1. Y4As2TeSe in P2/m: r²SCAN+rVV10 mean Bader basin volume (Y) 16.1 Å³, mean Bader basin volume (As) 33.4 Å³, mean Bader basin volume (Te) 38.7 Å³, mean Bader basin volume (Se) 33.7 Å³
2. CuY₄Ge₈ in Pmm2, orthorhombic: DFT (r2SCAN) mean Bader basin volume (Y) 15.7 Å³, mean Bader basin volume (Cu) 14.6 Å³, mean Bader basin volume (Ge) 23.6 Å³
3. C₁₃H₁₁CuN₃O₅S in P1, triclinic: r²SCAN+rVV10 mean Bader basin volume (Cu) 9.9 Å³, mean Bader basin volume (C) 10.2 Å³, mean Bader basin volume (O) 15.8 Å³, mean Bader basin volume (N) 10.5 Å³, mean Bader basin volume (H) 6.2 Å³, mean Bader basin volume (S) 17.0 Å³
4. ordered Na₁.₅Li₀.₅CeS₃ in C2/m, monoclinic: DFT (r2SCAN) mean Bader basin volume (Na) 9.4 Å³, mean Bader basin volume (Li) 4.2 Å³, mean Bader basin volume (Ce) 18.2 Å³, mean Bader basin volume (S) 34.0 Å³
5. Rh₂Co in P3̄m1, trigonal: DFT (r2SCAN) mean Bader basin volume (Co) 11.3 Å³, mean Bader basin volume (Rh) 13.8 Å³
6. CsMo3Te3 in P63/m: r²SCAN+rVV10 mean Bader basin volume (Cs) 37.2 Å³, mean Bader basin volume (Mo) 15.4 Å³, mean Bader basin volume (Te) 40.4 Å³
7. AgAcCaTe₃ in P2₁/m, monoclinic: r²SCAN+rVV10 mean Bader basin volume (Ag) 21.3 Å³, mean Bader basin volume (Ca) 14.5 Å³, mean Bader basin volume (Ac) 27.1 Å³, mean Bader basin volume (Te) 44.1 Å³
8. Tl2MgNp3O12 in P-1: r²SCAN+U mean Bader basin volume (Tl) 35.6 Å³, mean Bader basin volume (Mg) 4.6 Å³, mean Bader basin volume (Np) 13.8 Å³, mean Bader basin volume (O) 16.0 Å³
9. Na2Mn2PdO6 in C2/m: r²SCAN+U mean Bader basin volume (Na) 8.1 Å³, mean Bader basin volume (Mn) 8.2 Å³, mean Bader basin volume (Pd) 11.2 Å³, mean Bader basin volume (O) 14.2 Å³
10. Mg₂BaN₂ in I4/mmm, tetragonal: DFT (r2SCAN) mean Bader basin volume (Ba) 25.8 Å³, mean Bader basin volume (Mg) 5.0 Å³, mean Bader basin volume (N) 21.6 Å³
11. ZnCu₆Y₂ in P3̄m1, trigonal: DFT (r2SCAN) mean Bader basin volume (Y) 15.2 Å³, mean Bader basin volume (Cu) 15.8 Å³, mean Bader basin volume (Zn) 16.9 Å³
12. TaYbF₇ in P2₁/m, monoclinic: DFT (r2SCAN) mean Bader basin volume (Yb) 13.9 Å³, mean Bader basin volume (Ta) 8.8 Å³, mean Bader basin volume (F) 12.2 Å³
13. In₇PdBa₂ in P4̄m2, tetragonal: DFT (r2SCAN) mean Bader basin volume (Ba) 29.5 Å³, mean Bader basin volume (Pd) 27.0 Å³, mean Bader basin volume (In) 28.7 Å³
14. SnY₆As₂S₃ in C2/m, monoclinic: DFT (r2SCAN) mean Bader basin volume (Y) 15.9 Å³, mean Bader basin volume (Sn) 38.0 Å³, mean Bader basin volume (As) 33.1 Å³, mean Bader basin volume (S) 29.2 Å³
15. Rh₆LaGeAs₃ in P6̄m2, hexagonal: DFT (r2SCAN) mean Bader basin volume (La) 19.3 Å³, mean Bader basin volume (Rh) 16.1 Å³, mean Bader basin volume (Ge) 11.9 Å³, mean Bader basin volume (As) 15.6 Å³
16. PbMg₃C₄O₁₂ in R32, rhombohedral: DFT (r2SCAN) mean Bader basin volume (Pb) 19.4 Å³, mean Bader basin volume (Mg) 4.8 Å³, mean Bader basin volume (C) 2.9 Å³, mean Bader basin volume (O) 13.8 Å³
17. C₅H₁₁Cl₃GaN in P1̄, triclinic: r²SCAN+rVV10 mean Bader basin volume (N) 10.1 Å³, mean Bader basin volume (H) 6.6 Å³, mean Bader basin volume (Ga) 10.5 Å³, mean Bader basin volume (C) 8.2 Å³, mean Bader basin volume (Cl) 33.7 Å³
18. β1-divanadium hydride: DFT (r2SCAN) mean Bader basin volume (V) 12.0 Å³, mean Bader basin volume (H) 4.5 Å³
19. V2Pd8Si in Immm: DFT (r2SCAN) mean Bader basin volume (V) 10.2 Å³, mean Bader basin volume (Pd) 16.7 Å³, mean Bader basin volume (Si) 9.2 Å³
20. CsMoSbO6 in Ima2: DFT (r2SCAN) mean Bader basin volume (Cs) 35.4 Å³, mean Bader basin volume (Mo) 8.7 Å³, mean Bader basin volume (Sb) 8.7 Å³, mean Bader basin volume (O) 14.3 Å³
21. AlIrRhMn in F4̄3m, cubic: DFT (r2SCAN) mean Bader basin volume (Mn) 9.5 Å³, mean Bader basin volume (Rh) 18.1 Å³, mean Bader basin volume (Ir) 22.1 Å³, mean Bader basin volume (Al) 5.0 Å³
22. Pd₂Rh₃Ca₈ in Cmmm, orthorhombic: DFT (r2SCAN) mean Bader basin volume (Ca) 16.1 Å³, mean Bader basin volume (Rh) 38.0 Å³, mean Bader basin volume (Pd) 45.7 Å³
23. CaCuAs2 in Pnma: DFT (r2SCAN) mean Bader basin volume (Ca) 13.7 Å³, mean Bader basin volume (Cu) 13.3 Å³, mean Bader basin volume (As) 26.3 Å³
24. SnAu in I4/mmm, tetragonal: DFT (r2SCAN) mean Bader basin volume (Au) 24.4 Å³, mean Bader basin volume (Sn) 22.6 Å³
25. La2RhPd in Amm2: DFT (r2SCAN) mean Bader basin volume (La) 22.7 Å³, mean Bader basin volume (Rh) 26.6 Å³, mean Bader basin volume (Pd) 26.2 Å³
26. Rh₂Mg in Cm, monoclinic: DFT (r2SCAN) mean Bader basin volume (Mg) 5.3 Å³, mean Bader basin volume (Rh) 19.1 Å³
27. Mn₂ZnO₈ in P3̄, trigonal: r²SCAN+rVV10 mean Bader basin volume (Zn) 8.1 Å³, mean Bader basin volume (Mn) 7.1 Å³, mean Bader basin volume (O) 14.9 Å³
28. RhFeP₆ in C2/m, monoclinic: DFT (r2SCAN) mean Bader basin volume (Fe) 10.3 Å³, mean Bader basin volume (Rh) 15.6 Å³, mean Bader basin volume (P) 16.1 Å³
29. C₁₆H₁₂O₃ in P1̄, triclinic: r²SCAN+rVV10 mean Bader basin volume (C) 9.8 Å³, mean Bader basin volume (H) 6.6 Å³, mean Bader basin volume (O) 15.6 Å³
30. Al₄CaS₇ in Pmn2₁, orthorhombic: DFT (r2SCAN) mean Bader basin volume (Ca) 17.6 Å³, mean Bader basin volume (Al) 5.1 Å³, mean Bader basin volume (S) 34.1 Å³
31. Rb2SrCr2O8 in R-3m: DFT (r2SCAN) mean Bader basin volume (Rb) 22.9 Å³, mean Bader basin volume (Sr) 17.7 Å³, mean Bader basin volume (Cr) 7.1 Å³, mean Bader basin volume (O) 16.2 Å³
32. NiCaSi₃ in I4mm, tetragonal: DFT (r2SCAN) mean Bader basin volume (Ca) 12.6 Å³, mean Bader basin volume (Ni) 15.8 Å³, mean Bader basin volume (Si) 17.1 Å³